DFT results

We ran r²SCAN on HSE06 geometries on an Al_Si-Al_Si pair in 3C-silicon carbide (space group F-43m) (3C polytype, charge -1, spin 1/2, about C2v symmetry, nucleus: C with 3 Si at 1.85 to 1.87 Å and 1 Al at 2.01 Å, 3.13 Å from the atom with the most spin, mean of 2 alike) (remark: in a test radical the isotropic part was over 25% off the all-electron value) and found that its isotropic ¹³C hyperfine coupling constant is 23.2 MHz and its b(¹³C) (where A∥ = a + 2b) is 11.9 MHz.
When Be on C's site next to Ge on C's site in C (space group Fd-3m) (charge -1, spin 1/2, about C3v symmetry, nucleus: C with 4 C at 1.53 to 1.55 Å, 4.95 Å from the atom with the most spin, mean of 3 alike) is calculated with PBEsol on HSE06 geometries, the isotropic ¹³C hyperfine coupling constant is 18.1 MHz, the b(¹³C) (where A∥ = a + 2b) is 1.92 MHz and the ∫(ρ↑ − ρ↓) dV over the atom's Voronoi cell is 0.016 electrons.